[LAK on r2SCAN geometries] a-GaZnO (Ga:Zn = 2:1), O atom (bonded to 1 Ga and 2 Zn at 1.86 to 1.93 Å), non-defective cell, melt-quench realization 3 (remark: such values missed their lab check; a learned potential made the glass): ¹⁷O quadrupole coupling C_Q (eQV_zz/h) = 3.74 MHz
[r2SCAN] cubic yttrium(III) oxide (space group Ia-3), Al substitutional on Y next to an O monovacancy (AlY–VO), defect charge 0, Y site with CN = 6, host d(Y–O) = 2.25–2.33 Å (remark: such values missed their lab check, which had only other elements): Y 3d core-electron binding energy shift ΔCEBE referenced to defect-free bulk (initial-state model, mean of 2 atoms at a distance of 2.9 Å from the defect centre) = 0.01 eV, initial-state Y 3d core-level binding energy shift relative to the pristine crystal for an atom 3.1 Å from the defect center = 0.24 eV, initial-state Y 3d core-level binding energy shift relative to the pristine crystal for an atom 3.6 Å from the defect center = -0.09 eV, initial-state Y 3d core-level binding energy shift relative to the pristine crystal for an atom 3.7 Å from the defect center = 0.18 eV, initial-state Y 3d core-level binding energy shift relative to the pristine crystal for an atom 3.8 Å from the defect center = -0.12 eV, initial-state Y 3d core-level binding energy shift relative to the pristine crystal for an atom 3.9 Å from the defect center = 0.17 eV